First-principles data

When tetragonal Hf-Mn-Cu compound Hf3Mn2Cu (P4/mmm) is calculated with DFT (r2SCAN), the total magnetic moment per atom is 0.8 μB/atom. We ran r²SCAN+U on In3CrO6 (R-3) and found that its total magnetic moment per atom is 0.0 μB/atom. We ran DFT (r2SCAN) on monoclinic yttrium magnesium iridium oxide (Y2MgIrO6) (P21/c) and found that its total magnetic moment per atom is 0.0 μB/atom. When tetragonal Ni-Rh-Pt compound Ni4Rh4Pt (I4/mmm) is calculated with DFT (r2SCAN), the total magnetic moment per atom is 0.9 μB/atom. When LiMn5Cl12 (C2/m) is calculated with r²SCAN+U+rVV10, the total magnetic moment per atom is 1.3 μB/atom. When orthorhombic francium copper protactinium selenide (FrCuPaSe3) (Cmcm) is calculated with r²SCAN+rVV10, the total magnetic moment per atom is 0.0 μB/atom. When cubic Ti-Ir-Pt compound Ti6IrPt (Pm-3) is calculated with DFT (r2SCAN), the total magnetic moment per atom is 0.1 μB/atom. When monoclinic potassium silver copper chloride (KAgCuCl5) (C2/c) is calculated with r²SCAN+U+rVV10, the total magnetic moment per atom is 0.0 μB/atom. When Na2Ni(C5O5)2·6H2O (P-1) is calculated with r²SCAN+U+rVV10, the total magnetic moment per atom is 0.0 μB/atom. When tetragonal Nb-Ni-Zn compound NbNiZn2 (I4/mmm) is calculated with DFT (r2SCAN), the total magnetic moment per atom is 0.2 μB/atom. We ran DFT (r2SCAN) on hexagonal AuTi4C2S (P-6m2) and found that its total magnetic moment per atom is 0.1 μB/atom. We ran DFT (r2SCAN) on orthorhombic Co2ScCP (Cmcm) and found that its total magnetic moment per atom is 0.1 μB/atom. When AmGe(PO4)2 (C2/m) is calculated with DFT (r2SCAN), the total magnetic moment per atom is 0.6 μB/atom. When monoclinic nickel cobalt selenide (Ni3CoSe8) (C2/m) is calculated with r²SCAN+rVV10, the total magnetic moment per atom is 0.0 μB/atom. We ran r²SCAN+U on triclinic Mn12O5F19 (P1) and found that its total magnetic moment per atom is 1.5 μB/atom. We ran r²SCAN+rVV10 on monoclinic CuF2·2H2O (C2/m) and found that its total magnetic moment per atom is 0.0 μB/atom.